DFT results

Compound, Case, Theory, Remark, Electronic reaction energy [eV], Reaction free energy with each gas at 1 bar (200 °C) [eV], Reaction free energy with each gas at 1 bar (300 °C) [eV], Reaction free energy with each gas at 1 bar (400 °C) [eV]
the reaction W(CH3)6(g) + NH3(g) → W(s) + HCN(g) + 5 CH4(g), -, optB88-vdW//rev-vdW-DF2, "this method missed its lab check, putting depositions too far uphill", -3.91, -6.52, -7.03, -7.52
reaction 20 Mo(s) + MoCp2Cl2(g) → MoCl2(s) + 10 Mo2C(s) + 5 H2(g), -, optB88-vdW//rev-vdW-DF2, "this method missed its lab check, putting depositions too far uphill", -7.22, -10.58, -10.99, -11.44
reaction Co(acac)3(g) + SiH4(g) → CoSi(s) + 9/2 C2H4(g) + 6 CO(g) + 7/2 H2(g), acac: acetylacetonate, rev-vdW-DF2, "this method missed its lab check, putting depositions too far uphill", 9.75, -0.15, -1.97, -3.77
reaction TiF4(g) + 3/2 (CH3)3CNH2(g) → TiN(s) + CH3C(CH2)CH3(g) + 1/2 CH3C(CH3)NH(g) + 1/6 CH3CHCH2(g) + 4 HF(g), -, optB88-vdW//rev-vdW-DF2, "this method missed its lab check, putting depositions too far uphill", 4.27, 1.89, 1.46, 1.01
reaction Ni(Me-amd)2(g) + 7 CH3CH(CH3)OH(g) → Ni(s) + 7 CH3C(CH3)O(g) + 2 N2(g) + 8 CH4(g), "Me-amd: N,N'-dimethylacetamidinate", optB88-vdW//rev-vdW-DF2, "this method missed its lab check, putting depositions too far uphill", -2.28, -9.88, -11.24, -12.59
the reaction MoH2Cp2(g) + 3 SiH2I2(g) → MoSi2(s) + SiI2(g) + 5 C2H2(g) + 2 H2(g) + 4 HI(g), -, rev-vdW-DF2, "this method missed its lab check, putting depositions too far uphill", 12.83, 6.49, 5.32, 4.14
reaction NiCp(NO)(g) + SiCl4(g) + 5 H2(g) → NiSi(s) + CpH(g) + 4 HCl(g) + NH3(g) + H2O(g), -, rev-vdW-DF2, "this method missed its lab check, putting depositions too far uphill", -1.24, -1.15, -1.24, -1.32
reaction Rh(MeCp)(chd)(g) + 15/2 H2(g) → Rh(s) + C6H6(g) + 6 CH4(g), "chd: 1,3-cyclohexadiene", rev-vdW-DF2, "this method missed its lab check, putting depositions too far uphill", -6.72, -5.24, -5.15, -5.03
reaction Sc(MeCp)3(g) + SiH2Cl2(g) → ScSi(s) + 3 cyclo[C(CH2)CHCHCHCH](g) + 3/2 H2(g) + 2 HCl(g), -, optB88-vdW//rev-vdW-DF2, "this method missed its lab check, putting depositions too far uphill", 7.13, 3.61, 2.99, 2.37
reaction Cu(hfac)(vtms)(g) + [AlCl3]2(g) + 2 H2(g) → CuAl(s) + Al(hfac)Cl2(g) + vtms(g) + 4 HCl(g), "hfac: hexafluoroacetylacetonate, vtms: vinyltrimethylsilane, SiC5H12", r2SCAN+rVV10//rev-vdW-DF2, "this method missed its lab check, putting depositions too far uphill", 3.02, 1.47, 1.16, 0.85
reaction 5 TiCpCl3(g) + 7 SiH3CH3(g) → Ti5Si3(s) + 5 CpH(g) + 7/2 C2H4(g) + 4 SiH3Cl(g) + 11 HCl(g), -, rev-vdW-DF2, "this method missed its lab check, putting depositions too far uphill", 20.97, 13.11, 11.62, 10.14
reaction 2 Ni(iPr-amd)2(g) + 1/2 Si2Cl6(g) + 15/2 H2(g) → Ni2Si(s) + 4 CH3CH(CH3)NCHCH3(g) + 4 CH3CHCH2(g) + 3 HCl(g) + 4 NH3(g), "iPr-amd: N,N'-diisopropylacetamidinate", optB88-vdW//rev-vdW-DF2, "this method missed its lab check, putting depositions too far uphill", 0.62, -4.30, -5.41, -6.49
reaction MoO2Br2(g) + 2 (CH3)2NNH2(g) → MoN(s) + Br2(g) + 2 HCN(g) + 2 CO(g) + 7 H2(g) + 1/2 N2(g), -, optB88-vdW//rev-vdW-DF2, "this method missed its lab check, putting depositions too far uphill", 6.90, -0.81, -2.05, -3.31
the reaction Co(acac)3(g) + 2 SiH3N(CH3)2(g) → CoSi2(s) + 9/5 CH2CCCCH2(g) + 2 CH3NCH2(g) + 6 CO(g) + 109/10 H2(g), acac: acetylacetonate, r2SCAN+rVV10//rev-vdW-DF2, "this method missed its lab check, putting depositions too far uphill", 20.62, 6.02, 3.51, 0.99
reaction Ni(EtCp)2(g) + Al(CH3)3(g) → NiAl(s) + 2 cyclo[C(CHCH3)CHCHCHCH](g) + 3/2 C2H4(g) + 5/2 H2(g), -, rev-vdW-DF2, "this method missed its lab check, putting depositions too far uphill", 1.64, -1.21, -1.69, -2.18
reaction 5 HfSi(s) + Si2Cl6(g) → 7/2 HfSi2(s) + 3/2 HfCl4(g), -, RPBE//rev-vdW-DF2, "this method missed its lab check, putting depositions too far uphill", -2.02, -2.56, -2.65, -2.75